{"compound": "MnCrSBr2", "space_group": "Cm", "method": "r2SCAN+rVV10", "largest atomic moment [μB]": 4.35, "magnetisation [T]": 0.00, "lead of parallel spins over the best other order [meV per magnetic atom]": -33.3}
{"compound": "tetragonal Rh₂YGeSi", "space_group": "No. 129", "method": "r²SCAN", "volume [Å³/atom]": 17}